At the DFT (r2SCAN) level, Ga on Si's site next to interstitial C in diamond cubic Si in Fd-3m (net spin 1 μB at charge 0 and 0 μB at charge -1, in a metastable form at charge -1) shows a generalised configuration coordinate offset ΔQ between the 0 and -1 charge states of 0.67 amu^½ Å and a largest single-atom relaxation between charge states 0 and -1 of 0.03 Å.
According to DFT (r2SCAN), an interstitial Ru atom (Ru_{i}) in monoclinic HfO2 in P21/c (net spin 1 μB at charge +3 and 2 μB at charge +2) (remark: the spin is unsure) has a generalised configuration coordinate offset ΔQ between the +3 and +2 charge states of 3.88 amu^½ Å and a largest single-atom relaxation between charge states +3 and +2 of 0.45 Å.
According to HISS, interstitial N in α-quartz SiO2 in P3221 (net spin 1 μB at charge -2 and 0 μB at charge -3, in a metastable form at charge -3) (remark: one charge is never the lowest (negative U); an unsure charge correction) has a generalised configuration coordinate offset ΔQ between the -2 and -3 charge states of 9.95 amu^½ Å and a largest single-atom relaxation between charge states -2 and -3 of 0.68 Å.
According to hybrid DFT (HSE06), Nb substituting for Si (NbSi) in beta-Si3N4 (net spin 0 μB at charge +1 and 1 μB at charge 0) has a generalised configuration coordinate offset ΔQ between the +1 and 0 charge states of 1.28 amu^½ Å and a largest single-atom relaxation between charge states +1 and 0 of 0.10 Å.
According to HISS, interstitial Rh in 4H-SiC in P63mc (net spin 0 μB at charge +3 and 1 μB at charge +2) has a generalised configuration coordinate offset ΔQ between the +3 and +2 charge states of 0.96 amu^½ Å and a largest single-atom relaxation between charge states +3 and +2 of 0.10 Å.